When the transition state of the gas-phase abstraction Sc(acac)3 + OH → Sc(CH3C(O)CHC(CH2)O)(acac)2 + H2O (doublet path; acac: acetylacetonate) is calculated with ωB97X-D3(BJ), the magnitude of the imaginary wavenumber is 1238 cm-1, the Σq_Hirshfeld (atoms of reactant 1) is 0.12 e and the net spin population on the first reactant fragment is 0.37.
When the gas-phase ligand-exchange TS for SiHCl₂CH₃ + Al(CH₃)₃ → SiCl₂(CH₃)₂ + AlH(CH₃)₂ (singlet path) is calculated with ωB97X-D3(BJ), the magnitude of the imaginary wavenumber is 117 cm-1, the Si–Al distance for the extra bond between the two reactants is 2.61 Å, the bond order (Mayer) of the additional Si···Al bonding interaction between the reactants is 0.31 and the Σq_Hirshfeld (atoms of reactant 1) is -0.12 e.
We ran ωB97X-D3(BJ) on the transition state of the gas-phase ligand exchange Rh(acac)(cod) + AlCl3 → Rh(cod)Cl + Al(acac)Cl2 (singlet path, step 1 of 2; acac: acetylacetonate, cod: 1,5-cyclooctadiene) and found that its magnitude of the imaginary wavenumber is 126 cm-1, its C–Al distance for the extra bond between the two reactants is 2.26 Å, its bond order (Mayer) of the additional C···Al bonding interaction between the reactants is 0.45 and its Σq_Hirshfeld (atoms of reactant 1) is 0.33 e.
We ran ωB97X-D3(BJ) on the transition state of the gas-phase protolysis PtH2(MeCp)(CH3) + H2 → PtH3(MeCp) + CH4 (singlet path) and found that its magnitude of the imaginary wavenumber is 920 cm-1, its Pt–H distance for the extra bond between the two reactants is 1.66 Å, its bond order (Mayer) of the additional Pt···H bonding interaction between the reactants is 0.37 and its Σq_Hirshfeld (atoms of reactant 1) is -0.05 e.
We ran ωB97X-D3(BJ) on the transition state of the gas-phase abstraction Mo((CH3)3CN)2Cl2 + H → Mo(CH3C(CH2)(CH3)N)((CH3)3CN)Cl2 + H2 (doublet path) and found that its magnitude of the imaginary wavenumber is 1328 cm-1, its Σq_Hirshfeld (atoms of reactant 1) is 0.03 e and its net spin population on the first reactant fragment is 0.62.
We ran ωB97X-D3(BJ) on the gas-phase ligand-exchange TS for HfI₄ + BCl₃ → HfClI₃ + BCl₂I (singlet path, step 1 of 2) and found that its magnitude of the imaginary wavenumber is 65 cm-1 and its Σq_Hirshfeld (atoms of reactant 1) is 0.01 e.
We ran ωB97X-D3(BJ) on the Ga(CH₃)₃ + CH₃SH → Ga(CH₃S)(CH₃)₂ + CH₄ protolysis transition state in the gas phase (singlet path) and found that its magnitude of the imaginary wavenumber is 1264 cm-1, its Ga–H distance for the extra bond between the two reactants is 1.87 Å, its bond order (Mayer) of the additional Ga···H bonding interaction between the reactants is 0.13 and its Σq_Hirshfeld (atoms of reactant 1) is -0.01 e.
When the gas-phase ligand-exchange TS for Nb(C₂H₅)F₄ + Zn(C₂H₅)₂ → Nb(C₂H₅)₂F₃ + Zn(C₂H₅)F (singlet path) is calculated with ωB97X-D3(BJ), the magnitude of the imaginary wavenumber is 52 cm-1 and the Σq_Hirshfeld (atoms of reactant 1) is -0.13 e.
We ran B3LYP-D4/C-PCM on the second transition state in the aqueous cleavage of the Zr-O bond of Zr(OH)2F-OZr(OH)3 (a cluster model of ZrO2) by HF2⁻ (3 further explicit waters, etchant at 1 mol/L, a path on which the metal first binds the new group; at this point: Zr-F forms) and found that its magnitude of the imaginary wavenumber is 84 cm-1 and its angle between the forming bond and the leaving-group bond is 59 deg.
We ran ωB97X-D3(BJ) on the TS of the protolysis Co(CH₂CHCH₂)(CO)₃(g) + CH₃CH(CH₃)OH(g) → Co(CH₃CH(CH₃)O)(CO)₃(g) + CH₃CHCH₂(g) (triplet path) and found that its magnitude of the imaginary wavenumber is 1169 cm-1, its Σq_Hirshfeld (atoms of reactant 1) is 0.03 e and its net spin population on the first reactant fragment is 1.90.
We ran ωB97X-D3(BJ) on the W(CH₃O)F₅ + CH₃OH → W(CH₃O)₂F₄ + HF protolysis transition state in the gas phase (singlet path) and found that its magnitude of the imaginary wavenumber is 242 cm-1 and its Σq_Hirshfeld (atoms of reactant 1) is -0.05 e.